r2SCAN+SOC run on Zr₂Ti₂VN₅ [R-3m], Sn on the Zr site (Sn_{Zr}), on 1 of 8 sublattice sites (remark: doubtful: the cells may differ in a second way, such as a distortion that only some of them made, so their differences needn't come from the stated change) finished: substitution energy = 6.49 eV
DFT-LDA run on Sn₄Ge₄S₃Se₅ [Pm], Cl on the Se site (ClSe) (site 4 of 5), on 1 of 10 sublattice sites (remark: doubtful: it includes the strain energy of another functional's geometry) finished: substitution energy = -0.24 eV
PET-OMat-S (machine-learned potential) run on Ba₄AgZn [P4/mmm], Mg on the Zn site (MgZn), on 1 of 4 sublattice sites finished: substitution energy = 0.46 eV
MACE-MPA-0 (machine-learned potential) run on CrNi₇ [P4/mmm], Mo on the Cr site (MoCr), on 1 of 4 sublattice sites finished: substitution energy = -0.22 eV